Computed values

We ran HSE on Co at the Ga position in InGaZnO4 [#10] (Ga and Zn ordered in rows, charge 0, spin 2, about Cs symmetry, nucleus: Co with 5 O at 1.87 to 2.16 Å, part of the defect and with the most spin) (remark: not checked against measurements) and found that its quadrupole coupling eQVzz/h of ⁵⁹Co is 181 MHz and its field-gradient asymmetry η is 0.62.